DFT results

Calculations on CoGa2O4 (Imma) with r2SCAN+U yield a θ_CW of -39 K.
Calculations on Mg₂FeMoO₆ (magnesium iron molybdenum oxide) (P1) with r2SCAN+U (remark: Some of its fitted couplings may be false, so none of these values can be relied on) yield a θ_CW of -19 K.
With r2SCAN+U, we obtain for RaCr₂P₄O₁₄ (P1̄) a θ_CW of 2.0 K.
With r2SCAN+U+rVV10, we obtain for InCrBr₆ (indium chromium bromide) (C2) a θ_CW of -5.1 K.
Calculations on BaCuSe₂O₈ (P1̄) with r2SCAN+U yield a θ_CW of 1.5 K.
With r²SCAN, we obtain for pyrochlore yttrium iridate a θ_CW of 222 K. In experiments on it, the Curie-Weiss temperature is -138 K (pyrochlore).
With r2SCAN+rVV10, we obtain for SrCuCrTe₃ (strontium copper chromium telluride) (P2₁/m) a θ_CW of 290 K.
Calculations on AgTiS₂O₈ (C2/m) with r2SCAN+U yield a θ_CW of -1.3 K.